Calculated properties

Calculations on an In atom (neighbours O at 2.03, 2.18, 2.19, 2.20, 2.23 and 2.28 Å; nearest metal Ga at 3.11 Å; 4.41 Å from the defect) at an O vacancy holding one H (charge 0; as H on metal; the missing O was bonded to 2 In and 1 Ga; nearest metals In at 2.0 Å, Zn at 2.2 Å, Zn at 2.6 Å, Zn at 2.7 Å and Ga at 2.9 Å) in melt-quenched amorphous InGaZnO4 (quench rate 270 K/ps) with LAK on r2SCAN geometries (remark: not checked against measurements; a learned potential made the glass; it may ionize in a larger cell; the isotropic part lacks core polarization) yield a ¹¹⁵In isotropic hyperfine coupling constant of 97.0 MHz, a principal ¹¹⁵In hyperfine coupling constant of least magnitude of 94.0 MHz, a middle eigenvalue of the In-115 hyperfine matrix (ordered by magnitude) of 94.0 MHz and an A_max(¹¹⁵In) (hyperfine principal value of largest magnitude) of 103 MHz. Calculations on a Zn atom (bonded to 4 O; to 5 O without the defect; 3.61 Å from the defect) at interstitial H (charge -1; as H on metal; nearest metals Zn at 1.7 Å, In at 1.9 Å, In at 2.9 Å, Zn at 3.1 Å and In at 3.5 Å) in amorphous 5:1:3 indium-gallium-zinc oxide with r2SCAN meta-GGA (remark: not checked against measurements; a learned potential made the glass; usually not the lowest form at this charge; includes a lasting rearrangement of the glass; without the cell's charged background, about 0.2 eV higher per unit of positive charge; with the core hole its sign may differ) yield a Zn 1s XPS binding energy shift (initial-state approximation) referenced to the mean of all Zn sites in the defect-free film of 0.18 eV and a change in the atom's initial-state Zn 1s binding energy on introducing the defect of 0.39 eV. Calculations on an O atom (bonded to 1 Ga and 2 Zn at 1.82 to 1.96 Å) in amorphous Ga-Zn oxide (Ga:Zn = 1:2) (defect-free, quenched sample 1) with LAK on r2SCAN geometries (remark: such values missed their lab check; a learned potential made the glass) yield a ¹⁷O quadrupole coupling constant (C_Q) of 4.17 MHz. Calculations on an F atom (in CF2; bonded to C; one of 2 alike) of reacted CF2 (inserted into a surface Si-O bond) on amorphous SiO2 surface at a coverage of 4.1 OH per nm² (θ = 0.69 nm⁻²) with HSE06 ΔSCF on r2SCAN+rVV10 geometries (remark: its lab check passed, but had no case like this; one small patch, and a learned potential made the glass; the surface is metastable, as it has a lower form; other products may be lower) yield an E_B(F 1s) (adsorbate-free surface E_vac = 0, calibrated to one experimental line) of 692.32 eV. With PBEsol + Boltzmann transport with electron-phonon scattering, we obtain for D022 Ni3V (remark: the same calculation in r2SCAN missed its lab check) an electrical resistivity due to phonon scattering at 295 K, current along a of 13.9 μΩ·cm, an electrical resistivity due to phonon scattering at 295 K, current along c of 13.3 μΩ·cm, a phonon-limited ρ (295 K, from direction-averaged σ) of 13.7 μΩ·cm and an electron mean free path at 295 K, ρλ/ρ_ph of 8.47 nm. Calculations on the gas-phase reaction TaEt3 → TaEt2 + Et with a collision-limit estimate on ωB97M-V//PBE0-D3(BJ) (remark: not checked against measurements; a ground state's spin is unsure) yield an upper bound on log10(k∞/s⁻¹) at 200 °C of -9.8, an upper bound on log10(k∞/s⁻¹) at 300 °C of -4.7 and an upper bound on log10(k∞/s⁻¹) at 400 °C of -1.1. With optB88-vdW//rev-vdW-DF2, we obtain for CCHCHCHCCHCHC* dissociation into CHCHCHC* and CCHCHC* on I-precovered Rh(111) (3.0 I/nm²) (surface cell area 1.01 nm²) (remark: the same calculation in rev-vdW-DF2 missed its lab check on clean surfaces' barriers) a barrier height from the adsorbed reactant to the transition state of 1.06 eV, a reverse activation barrier from the separately adsorbed products of 1.17 eV and a transition-state destabilization relative to the clean surface, both energies referenced to the gas (positive = less stable) of 0.50 eV. With HSE06 hybrid DFT, we obtain for the vacancy–Cl complex (VO–ClO) in m-O2Zr (charge -2, spin 1/2, on the O site with 4 Zr at a mean 2.21 Å and the O site with 3 Zr at a mean 2.09 Å, about C1 symmetry, nucleus: Zr with 6 O at 2.08 to 2.28 Å, 3.28 Å from the atom with the most spin) (remark: hardly checked against measurements for such a metal; the orbital term is left out, and may be large; the isotropic part lacks core polarization) a b(⁹¹Zr) (axial hf coupling, A∥ = a + 2b) of 4.31 MHz.